Computed values

Within DFT-r2SCAN, La3NiGaS7 (space group P63) is found to have a Ga–S nearest-neighbor distance of 2.24 Å, a Ni–S nearest-neighbor distance of 2.46 Å and a La–S nearest-neighbor distance of 2.89 Å.
V4GaAsN2 (space group P-6m2, #187) was studied in DFT-r2SCAN, where its DOS at the Fermi level equals 0.55 per eV per atom.
FeIrS4 (space group P2_1/c, #14) was studied in DFT-r2SCAN, where its plasma energy ħω_p equals 2.28 eV, its √⟨v_F²⟩ equals 2.33 ×10⁵ m/s, its ρ·λ equals 24.4 ×10⁻¹⁶ Ω m², its min. plasma freq. equals 2.07 eV, its largest intraband plasma frequency equals 2.43 eV and its ρλ along the most favorable axis equals 22.5 ×10⁻¹⁶ Ω m².
Ti12Ga3Ge (space group Pmmm, #47) was studied in DFT-r2SCAN, where its electron occupation of the 3d subshell per titanium atom equals 2.9, its centre of gravity of the occupied Ti 3d states with respect to the Fermi energy equals -1.35 eV, its electron occupation of the 4s subshell per gallium atom equals 1.2, its centre of gravity of the occupied Ga 4s states with respect to the Fermi energy equals -7.03 eV, its electron occupation of the 4p subshell per gallium atom equals 2.8 and its centre of gravity of the occupied Ga 4p states with respect to the Fermi energy equals -2.51 eV.
PbCd2MnCl8 (space group P2/m, #10) was studied in r²SCAN+U+rVV10, where its average volume per atom equals 25.4 Å3/atom.
Zr6Zn6N (space group Fd-3m) was studied in DFT-r2SCAN, where its bulk modulus K equals 122 GPa.
Within DFT-r2SCAN, YRu2Ga2B (space group P4/mmm, #123) is found to have an average volume per atom of 15.6 Å3/atom.
Sc6SnGe2Se3 (space group C2/m, #12) was studied in DFT-r2SCAN, where its bulk modulus K equals 76 GPa.
Within DFT-r2SCAN, Ag7Zn3 (space group C2/m, #12) is found to have a color coordinate L* of 92, a color coordinate a* of 5, a color parameter b* of 11 and a C*ab of 12.
Within DFT-r2SCAN, Ba2NiCu3Si2 (space group P3m1, #156) is found to have an electron occupation of the 3p subshell per silicon atom of 3.8 and a centre of gravity of the occupied Si 3p states with respect to the Fermi energy of -3.12 eV.
Within r²SCAN+rVV10, CsAgRuCl6 (space group C2, #5) is found to have an average volume per atom of 31.4 Å3/atom.
Ti6Zn5In (space group Immm) was studied in DFT-r2SCAN, where its shear modulus equals 64.0 GPa, its Young's modulus E equals 161 GPa, its Poisson coefficient equals 0.26, its D_calc equals 6.29 g/cm³, its modulus of hydrostatic compression equals 112 GPa and its AU equals 1.2.